DFT results

Y2Mn2Co15 in R-3m by r²SCAN => largest local moment 3.48 Bohr magnetons, magnetic polarization J 1.50 T, unsigned degree of spin polarisation at E_F 45 %, min(E_non-FM) − E_FM 112 meV per magnetic atom
monoclinic Cs11In2O6 in P21/c, #14 by r²SCAN => largest local moment 0.02 Bohr magnetons, magnetic polarization J 0.01 T, unsigned degree of spin polarisation at E_F 38 %